First-principles data

Calculations on Ti2TaO6 (space group C2/m) with r2SCAN+U yield a net moment of 0.00 μB per atom.

With r2SCAN+U, we obtain for Zn3FeO4 (space group P1) a net moment of 0.00 μB per atom.

With r2SCAN+rVV10, we obtain for CuAu5Se3 (space group P1) a net moment of 0.00 μB per atom.

Calculations on ZrTi2C (space group Cmcm) with r2SCAN meta-GGA yield a net moment of 0.00 μB per atom.

With r2SCAN meta-GGA, we obtain for SnGeSi2 (space group P2_1/m) a net moment of 0.00 μB per atom.

Calculations on TlYNbO2 (space group P1) with r2SCAN meta-GGA yield a net moment of 0.00 μB per atom.

With r2SCAN meta-GGA, we obtain for Co2TiIn (space group Fm-3m) a net moment of 0.00 μB per atom.

With r2SCAN meta-GGA, we obtain for Cs2TiSe3 (space group Cmcm) a net moment of 0.00 μB per atom.

With r2SCAN meta-GGA, we obtain for LiFe3Ni3P4 (space group P-6m2) a net moment of 0.00 μB per atom.

Calculations on AlSi (space group P2_1/m) with r2SCAN meta-GGA yield a net moment of 0.00 μB per atom.

With r2SCAN meta-GGA, we obtain for La12Ni6Sn (space group Im-3) a net moment of 0.00 μB per atom.

Calculations on YScSi (space group I4/mmm) with revTPSS (remark: the magnetic order is undecided) yield a net moment of 0.12 μB per atom.

With r2SCAN meta-GGA, we obtain for ZnGeSiO5 (space group P21) a net moment of 0.00 μB per atom.

With r2SCAN meta-GGA, we obtain for SrCo2NbN3 (space group Cmmm) (remark: the magnetic order is undecided) a net moment of 0.53 μB per atom.

With r2SCAN meta-GGA, we obtain for Mn4Si3 (space group I222) a net moment of 1.54 μB per atom.

Calculations on Ta3Sb4 (space group C2/m) with r2SCAN+rVV10 yield a net moment of 0.00 μB per atom.

With r2SCAN+rVV10, we obtain for BiRuO5 (space group P1) (remark: the magnetic order is undecided) a net moment of 0.00 μB per atom.

With r2SCAN meta-GGA, we obtain for Fe2ScIrO6 (space group P-3m1) a net moment of 0.00 μB per atom.

With r2SCAN meta-GGA, we obtain for CaMoFe (space group P2_1/m) a net moment of 0.00 μB per atom.

Calculations on Lu3O4 (space group P-1) with r2SCAN+rVV10 yield a net moment of 0.00 μB per atom.

With r2SCAN meta-GGA, we obtain for Ca2Mg7Tc(CN2)10 (space group P-3m1) (remark: the magnetic order is undecided) a net moment of 0.03 μB per atom.

Calculations on PbSc2O2 (space group I4/mmm) with r2SCAN meta-GGA yield a net moment of 0.00 μB per atom.

With r2SCAN meta-GGA, we obtain for CuNiO3 (space group Cmmm) a net moment of 0.00 μB per atom.

Calculations on BeCN2 (space group P6_3cm) with r2SCAN meta-GGA yield a net moment of 0.00 μB per atom.